DFT results

## Ag₂MgGeTe₄ in I-4, tetragonal, -1.6% biaxial strain in the (001) plane
HSE06@PBE results
remark: doubtful: the step to a band edge, which was taken from another method's bands, may not hold here
calculated E_gap: 0.98 eV